compound	space group	system	functional	remark	surface energy per unit area [J/m²]
Ta2PdAl3	P63/mmc	(10-10) surface, 13.4 Å film	r2SCAN+SOC	doubtful: it includes the strain energy of another functional's geometry	2.3
MoPt5Cu4	P4/mmm, No. 123	(101) surface, 10.9 Å thick layer	AM05	doubtful: it includes the strain energy of another functional's geometry	2.5
Ti6O	Cmmm, No. 65	(010) surface, 8.1 Å thick layer	BEEF-vdW	doubtful: it includes the strain energy of another functional's geometry	2.6
Ir5Co4	I4/mmm, No. 139	(100) surface, 7.8 Å thick layer	SOGGA	not the ground state; doubtful: it includes the strain energy of another functional's geometry	3.3
CaMg5Y4	P4/mmm	(110) surface, 10.7 Å film	HSE	doubtful: it includes the strain energy of another functional's geometry	0.9
Ca2MnBiO6	C2/m	(010) surface, 5.6 Å film	r²SCAN	not the ground state	0.7
MgFeRhPt	F-43m, No. 216	(110) surface, 6.4 Å thick layer	r²SCAN	-	1.7
Co3CuAl4	P4/mmm, No. 123	(110) surface, 6.0 Å thick layer	r²SCAN	-	2.2
ordered In0.5Al0.5P0.5Sb0.5	P3m1, No. 156	(11-20) surface, 8.5 Å thick layer	HSE	-	0.4
Rb2NaLaF6	I4/m	(100) surface, 9.5 Å film	HISS	doubtful: it includes the strain energy of another functional's geometry	0.5
Fr2WOCl5	I4mm	(100) surface, 7.1 Å film	HISS	doubtful: it includes the strain energy of another functional's geometry	0.1
ordered HfTa0.5Nb0.5Ge	Immm, No. 71	(001) surface, 14.7 Å thick layer	r²SCAN	-	1.9
ordered Cs0.5Rb0.5BiS2	C2, No. 5	(100) surface, 15.7 Å thick layer	r²SCAN	-	0.2
Pd4Sn	Fdd2, No. 43	(100) surface, 4.8 Å thick layer	r²SCAN	doubtful: the cells may differ in a second way, such as a distortion that only some of them made, so their differences needn't come from the stated change	1.2
YSc4AlN6	C2/m	(100) surface, 14.2 Å film	r²SCAN	doubtful: the cell's symmetry or starting geometry may have kept it from a lower structure	2.9
Pd3AuCu	C2/c, No. 15	(001) surface, 4.5 Å thick layer	EAM (force field)	-	1.4
AgCu4	I4/mmm, No. 139	(110) surface, 5.6 Å thick layer	HSE	doubtful: it includes the strain energy of another functional's geometry	1.2
Rb2KOCl	Cmcm, No. 63	(110) surface, 7.9 Å thick layer	optPBE-vdW	doubtful: it includes the strain energy of another functional's geometry	0.3
ZrAgAl	P63/mmc, No. 194	(11-20) surface, 4.5 Å thick layer	rev-vdW-DF2	doubtful: it includes the strain energy of another functional's geometry	1.5
Pb4SSe3	P21/m	(100) surface, 8.6 Å film	r2SCAN+rVV10	-	0.4
V3Ru	Fm-3m, No. 225	(110) surface, 4.2 Å thick layer	PET-OMAD-S (machine-learned potential)	-	2.7
V5Ga3	I-4m2, No. 119	(100) surface, 3.6 Å thick layer	r²SCAN	-	2.3
Pt7Ag5	P2/m, No. 10	(100) surface, 5.9 Å thick layer	BLYP	doubtful: it includes the strain energy of another functional's geometry	1.1
CdHg2STe2	Imm2	(100) surface, 4.5 Å film	GGA-PBEsol	-	0.2